| Compound | Symmetry | Theory | Cell volume per atom [Å³/atom] |
|---|---|---|---|
| Ga2TeS4 | C2/m | PET-MAD-S 1.6+D3(BJ) (machine-learned potential) | 23 |